Simulation summary

According to r2SCAN, MoCr$_{2}$Ba$_{3}$O$_{9}$ (space group P6$_{3}$/mmc) has a largest spin moment on one atom of 2.730 μB.